Calculated properties

optB88-vdW//r2SCAN+rVV10 gives the reaction MoCl5 → MoCl4* + Cl* on (2×2) oxygen-covered Ru(0001) surface (¼ ML in threefold hcp sites) (1.01 nm² surface unit cell) (remark: r2SCAN+rVV10 missed its lab check on barriers) an activation energy from the adsorbed state of 0.09 eV and an apparent barrier (transition state vs. separated reactants) of -3.49 eV.

ωB97M-V//r2SCAN+rVV10 gives the reaction Si-H* + Hf(OiPr)4 → Si-OiPr* + HfH(OiPr)3 (Hf(OiPr)4 = tetraisopropoxohafnium) on Si(100)-(2×1) with two H per dimer, one on each dimer atom (2.36 nm² surface unit cell) (remark: r2SCAN+rVV10 missed its lab check on barriers) an activation energy from the adsorbed state of 0.98 eV and an apparent barrier (transition state vs. separated reactants) of 0.06 eV.

transition-state theory on HSE06-D3(BJ)//r2SCAN+rVV10 gives the reaction C11H19O2* + H2O → Hthd + OH* at a full inhibitor layer of 2,2,6,6-tetramethyl-3,5-heptanedione (enol) (bound by Hthd + NH2* → C11H19O2* + NH3; 1.7 per nm²) on amorphous Si3N4 with 4.3 NH2 and 4.3 NH per nm² (1.16 nm² cell, gas at 10 Pa) (remark: r2SCAN+rVV10 missed its lab check on layers' densities and losses; its edge-sharing tetrahedra may be unusually reactive; one patch of a glass that a learned potential made; the slab has a lower form) a log10 of the reaction probability per surface collision at 250 °C of -11.3.

transition-state theory on optB88-vdW//r2SCAN+rVV10 gives the reaction O-H* + Ir(MeCp)(chd) → O-Ir(MeCp)(chd·H)* (Ir(MeCp)(chd) = (1,3-cyclohexadiene)(methylcyclopentadienyl)iridium) on methylated amorphous SiO2 (a model of SiOCH), with 2.8 Si-CH3 and 1.4 OH per nm² (1.45 nm² cell, gas at 10 Pa) (remark: r2SCAN+rVV10 missed its lab check on sticking probabilities; one patch of a glass that a learned potential made; the product can fall back, so it assumes a further step that takes 1 s; the slab may have a lower form) a log10 of net reaction events per site per second at 150 °C, disregarding competing reactions of -7.2, a log10 of net reaction events per site per second at 250 °C, disregarding competing reactions of -8.7, a log10 of net reaction events per site per second at 350 °C, disregarding competing reactions of -9.8 and a log10 of net reaction events per site per second at 450 °C, disregarding competing reactions of -10.6.

transition-state theory on rev-vdW-DF2//r2SCAN+rVV10 gives the reaction Mo(PhEt)2 → MoC8H10* + C8H10* (Mo(PhEt)2 = bis(ethylbenzene)molybdenum) on pristine Cu(111) (lateral cell area 1.48 nm², under 10 Pa of gas) (remark: this method missed its lab check on sticking probabilities; a structure isn't fully relaxed; the path was followed in a higher electronic state; the saddle may be that of another motion; with estimated vibrations) a log10(k_rev/s⁻¹) at 250 °C of -0.7.

r2SCAN+rVV10 gives the reaction Hf(OtBu)4 → C16H35HfO4* + H* (by C-H scission; Hf(OtBu)4 = tetrakis(tert-butoxo)hafnium) on bare NiAl(110) surface (0.92 nm² surface unit cell) (remark: not checked against measurements) a reaction energy to the adsorbed products, relative to the separated reactants of -1.38 eV.

r2SCAN+rVV10 gives the reaction HfCp(NMe2)3 → C11H22HfN3* + H* (by C-H scission, on the surface's metal atoms; HfCp(NMe2)3 = (cyclopentadienyl)tris(dimethylamido)hafnium) on bare cubic TaN(100), distorted (1.54 nm² cell) (remark: a structure isn't fully relaxed; the ideal slab's distortion is peculiar to this cell) a q_Bader of the reacting Ta atom at the transition state of 1.87 e, a q_Bader of the reacting C atom at the transition state of 0.12 e and a q_Bader of the reacting H atom at the transition state of -0.21 e.

transition-state theory on r2SCAN+rVV10 predicts that tris(tert-butoxy)(hydroxy)silane adsorbed on a full inhibitor layer of aniline (bound by aniline → C6H6N* + ½ H2; 2.7 per nm²) on pristine W(110) (1.48 nm² surface unit cell) (remark: not checked against measurements; with estimated vibrations) has an Arrhenius activation energy for molecular desorption (250 °C) of 1.02 eV, a log10(A_des / s⁻¹) for molecular desorption at 250 °C of 19.7, a log10 of the molecular desorption rate constant in s⁻¹ at 150 °C of 7.5, a log10 of the molecular desorption rate constant in s⁻¹ at 250 °C of 9.9 and a log10 of the molecular desorption rate constant in s⁻¹ at 350 °C of 11.4.

optB88-vdW//r2SCAN+rVV10 gives the reaction O-H* + InMe3 → O-InMe2* + CH4 (InMe3 = trimethylindium) at a full inhibitor layer of butanethiol (bound by BuSH + OH* → C4H9S* + H2O; 3.3 per nm²) on amorphous HfO2 with 6.7×10¹⁴ OH/cm² (1.19 nm² surface unit cell) (remark: not checked against measurements; one patch of a glass that a learned potential made) an apparent barrier (transition state vs. separated reactants) of -0.29 eV, an activation energy from the adsorbed state of 0.69 eV, an increase in TS energy caused by the inhibitor, relative to the uninhibited surface, each at its best site of 0.45 eV, a reaction energy to the adsorbed products, relative to the separated reactants of -2.23 eV and a reaction energy including product desorption, relative to the separated reactants of -2.03 eV.

r2SCAN+rVV10 gives dicarbonyl(methylcyclopentadienyl)(nitrosyl)molybdenum adsorbed on amorphous Ta2O5 with 4.7×10¹⁴ OH/cm² (1.27 nm² surface unit cell) (remark: not checked against measurements; one patch of a glass that a learned potential made; the slab has a lower form) a molecular adsorption energy (negative if bound) of -1.30 eV.

transition-state theory on rev-vdW-DF2//r2SCAN+rVV10 gives H2 adsorbed on a full inhibitor layer of acetic acid (bound by AcOH → C2H3O2* + H*; 3.2 per nm²) on bare (001) face of TiSi2 in the C54 structure (Strukturbericht notation) (lateral cell area 1.57 nm², under 10 Pa of gas) (remark: r2SCAN+rVV10 missed its lab check on layers' densities and losses; the slab has a lower form) a log10 of the equilibrium fractional coverage of the molecular (non-dissociated) precursor state at 250 °C, ignoring its reactions of -7.6.

r2SCAN+rVV10 gives an inhibitor layer of CF3C2H4SH (bound by CF3C2H4SH → C3H4SF3* + ½ H2) on bare TiN(100) surface (1.78 nm² surface unit cell) (remark: this method missed its lab check on layers' densities and losses) a ΔE_rxn per added molecule, 0 → 0.6 nm⁻² of -1.69 eV.

transition-state theory on optB88-vdW//r2SCAN+rVV10 gives the reaction [C8H17O3P]H* + MoCl5 → [C8H17O3P]MoCl4* + HCl at a full inhibitor layer of octylphosphonic acid (bound by OctPO3H2 → PC8H18O3* + ½ H2; 5.9 per nm²), less one molecule per cell, on pristine Mo(110) (lateral cell area 1.54 nm², under 10 Pa of gas) (remark: not checked against measurements; a higher saddle may lie on the way; each molecule is taken to wait as the bound ion; from a constrained structure, not a true saddle; the adsorbed precursor is ionized, so this holds only at about one per cell; the reference layer relaxed to a lower form; with estimated vibrations) a log10 of net reaction events per site per second at 250 °C, disregarding competing reactions of -4.8, a log10 of net reaction events per site per second at 400 °C, disregarding competing reactions of -2.4 and a log10 of net reaction events per site per second at 550 °C, disregarding competing reactions of -2.1.

HSE06-D3(BJ)//r2SCAN+rVV10 predicts that the reaction Ru(tmm)(CO)3 → Ru(tmm)(CO)2* + CO (Ru(tmm)(CO)3 = tricarbonyl(trimethylenemethane)ruthenium) at a full inhibitor layer of ethanol (bound by EtOH + OH* → C2H5O* + H2O; 3.4 per nm²) on amorphous MoO3 with an OH density of 4.1 nm⁻², as a model of native Mo oxide (1.46 nm² surface unit cell) (remark: not checked against measurements; a structure isn't fully relaxed; one patch of a glass that a learned potential made) has a reaction energy to the adsorbed products, relative to the separated reactants of 0.62 eV and a reaction energy including product desorption, relative to the separated reactants of 0.77 eV.

transition-state theory on optB88-vdW//r2SCAN+rVV10 predicts that the reaction HfCl4 → HfCl3* + Cl* at a full inhibitor layer of (dimethylamino)trimethylsilane (bound by SiMe3(NMe2) → SiC5H14N* + ½ H2; 2.0 per nm²), less one molecule per cell, on β-Mo2N-type W2N(001), tetragonal, bare (lateral cell area 1.46 nm², under 10 Pa of gas) (remark: not checked against measurements; its electronic state is in doubt; the slab has a lower form; with estimated vibrations) has an Arrhenius activation energy of the reaction from the adsorbed state at 250 °C of 0.38 eV, a log10 of the rate constant from the adsorbed state in s⁻¹ at 250 °C of 9.4, a log10(k_rev/s⁻¹) at 250 °C of 11.6 and a log10 of the forward rate per site in s⁻¹ at 250 °C, ignoring the reverse reaction of 4.1.

transition-state theory on rev-vdW-DF2//r2SCAN+rVV10 predicts that the reaction MoCl5 → MoCl4* + Cl* on amorphous Al2O3 bearing 7.2 fluorine atoms per square nanometer (lateral cell area 1.11 nm², under 10 Pa of gas) (remark: this method missed its lab check on sticking probabilities; includes a rearrangement of the surface; one patch of a glass that a learned potential made; the adsorbed molecule has a nearly broken bond; the saddle may be that of another motion; the slab has a lower form; with estimated vibrations) has a log10 of the rate constant from the adsorbed state in s⁻¹ at 250 °C of -0.9.

transition-state theory on HSE06-D3(BJ)//r2SCAN+rVV10 gives HfCl4 adsorbed on a full inhibitor layer of butanethiol (bound by BuSH + OH* → C4H9S* + H2O; 5.7 per nm²), less one molecule per cell, on model of the native oxide film on cobalt, wurtzite CoO(0001) with bridging OH at a surface density of 5.7 nm⁻² (1.40 nm² surface unit cell) (remark: not checked against measurements; with estimated vibrations) a log10 of the molecular desorption rate constant in s⁻¹ at 150 °C of 4.7, a log10 of the molecular desorption rate constant in s⁻¹ at 250 °C of 7.2 and a log10 of the molecular desorption rate constant in s⁻¹ at 350 °C of 8.9.

ωB97M-V//r2SCAN+rVV10 gives the reaction Ru(acac)2(CO)2 → Ru(acac)2(CO)* + CO (Ru(acac)2(CO)2 = bis(acetylacetonato)dicarbonylruthenium) on hydroxylated m-ZrO2(-111) slab carrying 4.5 bridging OH per nm² (1.33 nm² surface unit cell) (remark: not checked against measurements) a reaction energy to the adsorbed products, relative to the separated reactants of -1.20 eV, a reaction energy including product desorption, relative to the separated reactants of -0.63 eV, a ΔE_rxn (separated reactants → separated products, surface annealed) of -1.06 eV and a gaseous product desorption energy of 0.57 eV.

transition-state theory on rev-vdW-DF2//r2SCAN+rVV10 predicts that the reaction Mo(MeCp)(CO)2(NO) → Mo(MeCp)(CO)(NO)* + CO (Mo(MeCp)(CO)2(NO) = dicarbonyl(methylcyclopentadienyl)(nitrosyl)molybdenum) on amorphous WO3 with 4.1 OH per nm² (a model of tungsten's native oxide) (1.46 nm² cell, gas at 10 Pa) (remark: this method missed its lab check on sticking probabilities; a lower path may exist; one patch of a glass that a learned potential made; with estimated vibrations) has a log10 of net reaction events per site per second at 150 °C, disregarding competing reactions of -9.3, a log10 of net reaction events per site per second at 250 °C, disregarding competing reactions of -7.8, a log10 of net reaction events per site per second at 350 °C, disregarding competing reactions of -6.8 and a log10 of net reaction events per site per second at 450 °C, disregarding competing reactions of -6.0.

RPBE//r2SCAN+rVV10 predicts that the reaction C4H9S* + H2 → BuSH + H* at a full inhibitor layer of butanethiol (bound by BuSH → C4H9S* + ½ H2; 6.1 per nm²) on bare Co(0001) (1.47 nm² cell) (remark: r2SCAN+rVV10 missed its lab check on layers' densities and losses) has a reaction energy to the adsorbed products, relative to the separated reactants of 0.82 eV, a reaction energy including product desorption, relative to the separated reactants of -0.44 eV and a gaseous product desorption energy of -1.25 eV.